First-principles data

r2SCAN run on AlTi2C [P6_3/mmc], Ar_i center, at 1 bar Ar, assuming no compound formation (remark: not checked against measurements) finished: log₁₀ ceq (dissolved Ar atoms per host atom, T = 100 °C) = -86.3, log₁₀ ceq (dissolved Ar atoms per host atom, T = 400 °C) = -51.2, log₁₀ ceq (dissolved Ar atoms per host atom, T = 800 °C) = -34.8
PBEsol on rescaled r²SCAN geometries run on Ti [P6_3/mmc], Ar_i center, at 1 bar Ar, assuming no compound formation (remark: not checked against measurements) finished: log₁₀ ceq (dissolved Ar atoms per host atom, T = 100 °C) = -84.6, log₁₀ ceq (dissolved Ar atoms per host atom, T = 400 °C) = -50.0, log₁₀ ceq (dissolved Ar atoms per host atom, T = 800 °C) = -33.9